First-principles data

We ran r2SCAN+U with the gap of G0W0@r2SCAN, with independent particles on Cr$_{2}$Ta$_{2}$O$_{11}$ in No. 11 (gap: G0W0, wavelength: 193, period: 100, width: 30, height: 150) and found that its film's refractive index n at 193 nm is 2.27 and its film's extinction coefficient k at 193 nm is 1.36. When Cu$_{3}$Mo$_{2}$O$_{9}$ in No. 62 (gap: own, wavelength: 193, period: 100, width: 30, height: 150) is calculated with r2SCAN+U, with independent particles, the film's refractive index n at 193 nm is 2.09 and the film's extinction coefficient k at 193 nm is 1.00.